compound & space group & method & elastic Debye temperature [K] \\
\hline
ordered Mg$_{0.6}$Zn$_{0.4}$S$_{0.4}$Te$_{0.6}$ & Imm2 & r2SCAN & 240.6 \\